First-principles data

Rb2GeCl5Br (space group I4mm) was studied in B3PW91, where its volume per atom equals 31.0 Å^3/atom.

Ga2ZnGeO6 (space group P-3m1) was studied in MACE-MPA-0+D3(BJ) (machine-learned potential) (remark: without LO-TO splitting), where its highest optical phonon frequency at Γ equals 696 1/cm.

Zn5HgS3Se3 (space group P3m1) was studied in DD-RSH-CAM, where its calculated E_gap equals 2.30 eV.

Within r2SCAN meta-GGA, Ca2AlNbO6 (calcium aluminum niobium oxide) (space group I4/m) (in the unit cell of Sr2AlNbO6) is found to have a min. optical phonon freq. at Γ (imag. as negative) of -102.6 1/cm.

TiGaSi (titanium gallium silicide) (space group Cmcm) (uniaxial ε_[010] = +1.6%, ε_⊥ = 0) was studied in HSE06 hybrid DFT (remark: without LO-TO splitting), where its highest optical phonon frequency at Γ equals 396 1/cm.

Within Stillinger-Weber (force field), Cd3ZnSe4 (cadmium zinc selenide) (space group Amm2) (+3.6% shear deformation between [010] and [100]) is found to have a min. optical phonon freq. at Γ (imag. as negative) of 72.95 1/cm.

B19 PtV (uniaxial [010] strain of +1.6%) was studied in HSE06 hybrid DFT, where its calculated E_gap equals 0.00 eV.

Sc2AlN3 (scandium aluminum nitride) (space group I4/mmm) was studied in PBE0, where its calculated E_gap equals 2.04 eV.

Nb2AgC (space group R-3m) was studied in HSE06 hybrid DFT (remark: without LO-TO splitting), where its highest optical phonon frequency at Γ equals 670 1/cm.

NbPdGe (space group P63mc) was studied in PET-MAD-S 1.6 (machine-learned potential), where its incompressibility equals 156 GPa.

Within Stillinger-Weber (force field), ZnCd4Se2Te3 (space group R3m) is found to have an incompressibility of 49 GPa.

VWGe2Si2 (space group C2/m) was studied in HSE06 hybrid DFT, where its formation energy per atom equals -0.21 eV/atom.